According to MS2, monoclinic Fr4Mg2TeSe3 (space group Cm, #8) (remark: doubtful: it includes the strain energy of another functional's geometry) has an energy of formation of -1.3 eV/atom.

At the vdW-DF-C09 level, Mn2P (space group P63/mmc) (remark: doubtful: it relaxed to a cell whose proportions differ from the given one's by over 8%) shows an energy of formation of -0.3 eV/atom.

According to r²SCAN, rhombohedral Cs3In3As2 (space group R-3m, #166) has an energy of formation of -0.2 eV/atom.

At the AM05 level, tetragonal Sr4Zn (space group I4/mmm, #139) (remark: doubtful: it includes the strain energy of another functional's geometry) shows an energy of formation of 0.0 eV/atom.

According to GGA-PBEsol, orthorhombic PbAl2HfO6 (space group Amm2, #38) has an energy of formation of -2.8 eV/atom.

According to WC, orthorhombic In2Al3PAs4 (space group Imm2, #44) has an energy of formation of -0.4 eV/atom.

According to r²SCAN, hexagonal W2Ir3Pt3 (space group P-6m2, #187) (remark: doubtful: it includes the strain energy of another functional's geometry) has an energy of formation of -0.2 eV/atom.

According to r2SCAN+D3(BJ), monoclinic W4Se5S3 (space group Cm, #8) has an energy of formation of -0.7 eV/atom.

According to N12, triclinic Y3CuSe6 (space group P-1, #2) has an energy of formation of -1.2 eV/atom.

At the GGA-PBEsol level, rhombohedral Zr3Te2Se (space group R32, #155) shows an energy of formation of -1.1 eV/atom.

According to SCAN, monoclinic Cd3Hg2ZnTe6 (space group Cm, #8) (remark: doubtful: it includes the strain energy of another functional's geometry) has an energy of formation of -0.4 eV/atom.

According to GGA-PBEsol, tetragonal Tl2SbBi (space group P-4m2, #115) has an energy of formation of 0.2 eV/atom.